First-principles data

Crystal; Method; Result
Im-3m Ta(100) on R-3c Ga2O3(01-12); r2SCAN+rVV10; "minimum atom–atom distance between film and substrate 2.03 Å; interface dipole barrier -0.137 eV"
ZnGeP₂(100) with a Nb₃Te(100) overlayer; r2SCAN+rVV10; "minimum atom–atom distance between film and substrate 2.52 Å; interface dipole barrier -0.203 eV"
cubic C(100) with a TiO₂(112) (I4₁/amd) overlayer; r2SCAN+rVV10; minimum atom–atom distance between film and substrate 1.25 Å
CuCrO₂(11̄02) with a Fe(110) overlayer, fit 2; r2SCAN+rVV10; "minimum atom–atom distance between film and substrate 2.17 Å; interface dipole barrier 0.937 eV"